Calculations on the gas-phase ion-pair formation e⁻ + BCl2(OtBu) → BCl(OtBu)⁺ + Cl⁻ + e⁻ with ωB97M-V//ωB97X-D3(BJ) (remark: not checked against measurements) yield a thermochemical threshold energy at 0 K of 7.51 eV. Calculations on the reaction RuO4 → RuO3* + O* at a full inhibitor layer of acetic acid (bound by AcOH → C2H3O2* + ½ H2; 6.7 per nm²), less one molecule per cell, on clean Cu(111) surface (10 Pa gas pressure, 1.48 nm² cell) with transition-state theory on r²SCAN+rVV10 (remark: not checked against measurements; the inhibitors move aside, over an unknown barrier; with estimated vibrations) yield a Arrhenius activation energy of the reaction from the adsorbed state (250 °C) of 0.81 eV, a log10 of the prefactor of the reaction from the adsorbed state in s⁻¹ (250 °C) of 13.2, a log10 of the rate constant of the reaction from the adsorbed state in s⁻¹ (250 °C) of 5.3, a log10 of the reverse rate constant in s⁻¹ (250 °C) of 11.0 and a log10 of the forward rate per site in s⁻¹, ignoring the reverse reaction (250 °C) of 4.2. With r²SCAN + T-matrix and Boltzmann transport, we obtain for a Ge substitutional on C in 3C-SiC (space group F-43m, No. 216) (defect conc. 1E20/cm3, q = +2, 2 unpaired e⁻, excl. free-carrier scattering) (remark: this method missed its lab check on dopants that give free carriers; leaves out scattering by the defect's spin or reorientation; rough, as its electronic state depends on the k-points) a mean phonon-defect scattering rate from the mass change alone (2 THz) of 0.35 ns⁻¹, a mean phonon-defect scattering rate from the mass change alone (3 THz) of 2.3 ns⁻¹, a mean phonon-defect scattering rate from the mass change alone (4 THz) of 11 ns⁻¹, a mean phonon-defect scattering rate from the mass change alone (6 THz) of 190 ns⁻¹, a mean phonon-defect scattering rate from the mass change alone (8 THz) of 120 ns⁻¹ and a mean phonon-defect scattering rate from the mass change alone (12 THz) of 59 ns⁻¹. Calculations on 2-atom Ir cluster on α-SiO₂(101) (cristobalite) with a surface F density of 4.9 nm⁻² (lowest-energy structure found, unreacted with the surface) with rev-vdW-DF2 (remark: the same calculation in r2SCAN+rVV10 missed its lab check; rests on an intact structure that is metastable against reacting with the surface) yield an energy per atom relative to the bulk metal of 5.00 eV and a binding energy per atom against free atoms (positive if bound) of 2.70 eV. Calculations on the gas-phase DEA pathway from HfCl₂(OH) to the fragment anion OH⁻ and its neutral counterpart HfCl₂ with ωB97M-V//ωB97X-D3(BJ) (remark: not checked against measurements) yield a thermochemical threshold energy at 0 K of 3.84 eV. With r²SCAN + Landauer transport, we obtain for F solute at an asymmetric (10 -6 -4 1)/(8 -6 -2 -9) boundary (θ = 70°) in HCP Ru (lowest-energy configuration found, 1.99 solute atoms/nm²) (remark: this method missed its lab check on pure metals' clean boundaries; the solute changed the boundary's structure) a specific resistance added to the clean boundary's of 0.179 fΩ m², a specific resistance of 0.939 fΩ m², a mean electron reflection probability (incident from the (10 -6 -4 1) grain) of 57.1 %, a mean electron reflection probability (incident from the (8 -6 -2 -9) grain) of 62.3 % and a Landauer conductance per area of 0.6360 ×10¹⁵ S/m². With ωB97M-V/SMD//B3LYP-D4, we obtain for the aqueous reaction with reactants CH₃C(O)OOH and SiF₂(SiH₃)₂ and products CH₃COOH and SiF₂(SiH₃)(OSiH₃) (undissociated solutes at 1 mol L⁻¹ in pure water, no explicit solvent molecules) (remark: checked against only a few measurements) a Gibbs energy of reaction at 25 °C of -553.1 kJ/mol and an electronic energy of reaction of -560.1 kJ/mol. Calculations on a Zn atom (bonded to 4 O; to 5 O without the defect; 2.36 Å from the defect) at an O vacancy (charge +2; the missing O was bonded to 1 In and 3 Zn; nearest metals Zn at 2.0 Å, In at 2.3 Å, Zn at 2.4 Å, Zn at 2.5 Å and In at 3.6 Å) in amorphous oxide with a metal composition of In:Ga:Zn = 5:1:6 with LAK on r²SCAN geometries (remark: such values missed their lab check; a learned potential made the glass) yield a quadrupole coupling C_Q of ⁶⁷Zn of 26.5 MHz. Calculations on cubic rocksalt (B1) AlN with calcium and germanium substituting 12.5% and 12.5% of the cations, respectively (fully relaxed Al₃₆Ca₆Ge₆N₄₈ supercell, one special quasi-random structure) with DFT-PBEsol (remark: the same calculation in HSE06 missed its lab check) yield a calculated band gap (counting any defect levels) of 1.3 eV. With r²SCAN ΔSCF on r²SCAN+rVV10 geometries, we obtain for a Cl atom (bonded to Si; one of 2 alike) of intact adsorbed SiCl2 on bare, unpassivated (110) RuAl (adsorbed at a surface density of 1.00 × 10¹⁴ per cm²) (remark: not checked against measurements; at best metastable, as a reacted form is lower) a core-level Cl 2p3/2 binding-energy shift (relative to Cl bonded to Si in gaseous SiCl2, after adding the adsorbate-free surface's work function) of -2.96 eV, an initial-state part of the Cl 2p3/2 shift (relative to Cl bonded to Si in gaseous SiCl2, after adding the adsorbate-free surface's work function) of -0.52 eV and a final-state (screening) part of the Cl 2p3/2 shift (relative to Cl bonded to Si in gaseous SiCl2, after adding the adsorbate-free surface's work function) of -2.44 eV. With DFT (r2SCAN), we obtain for a C substitutional on Ga in GaAs a distance from the C atom to its nearest neighbour, As (charge +1) of 2.12 Å, a displacement of the C atom from the lattice site (charge +1) of 0.03 Å, a distance from the C atom to its nearest neighbour, As (charge 0) of 2.13 Å, a displacement of the C atom from the lattice site (charge 0) of 0.03 Å, a distance from the C atom to its nearest neighbour, As (charge -1) of 2.13 Å and a displacement of the C atom from the lattice site (charge -1) of 0.05 Å. With scalar-relativistic PBE0, we obtain for an isolated pair of neutral Fe and Pt atoms (lowest electronic state found, relative to the separate atoms) (remark: not checked against measurements) an interaction energy (0.3 Å apart) of 11046.7 eV, an interaction energy (0.35 Å apart) of 7299.9 eV, an interaction energy (0.4 Å apart) of 4940.9 eV, an interaction energy (0.45 Å apart) of 3460.2 eV, an interaction energy (0.5 Å apart) of 2490.7 eV and an interaction energy (0.6 Å apart) of 1341.4 eV. Calculations on an O atom (bonded to 1 In, 1 Ga and 1 Zn; 3.36 Å from the defect) at an O vacancy (charge +2; the missing O was bonded to 2 In, 1 Ga and 1 Zn; nearest metals In at 2.0 Å, Zn at 2.2 Å, Ga at 2.3 Å, In at 2.7 Å and Zn at 3.3 Å) in amorphous oxide with a metal composition of In:Ga:Zn = 1:3:6 with HSE06 on r²SCAN geometries (remark: such values missed their lab check; a learned potential made the glass; includes a lasting rearrangement of the glass) yield a quadrupole coupling C_Q of ¹⁷O of 4.53 MHz. With LAK on r²SCAN geometries, we obtain for an H atom (neighbours Zn at 1.64 Å (which has 3 O), Zn at 1.69 Å (3 O); nearest O at 2.67 and 2.79 Å) at an O vacancy holding one H (charge 0; as H on metal; the missing O was bonded to 4 Zn; nearest metals Zn at 1.7 Å, Zn at 1.8 Å, Zn at 2.3 Å, Zn at 3.2 Å and Zn at 3.4 Å) in amorphous In-Zn-O with In:Zn = 1:2 (remark: a learned potential made the glass; this form is never the stable one in HSE06) a net s spin on the atom (in its PAW sphere) of 0.002 electrons. Calculations on gaseous H2S2⁻ (doublet, anion of: disulfane) with ωB97X-D3(BJ) yield a zero-point energy of 0.422 eV. With HSE06 on r²SCAN+rVV10 geometries, we obtain for α-In₂Se₃-structured bilayer Ga₂Se₃ with cation coordination 6-4-4-6 and site sequence AcBbA BcCaB from bottom to top (stacking listed bottom to top, anions in uppercase) (remark: not checked against measurements) a mean electrostatic potential at the upper layer's atoms minus the lower's of -14.5 mV.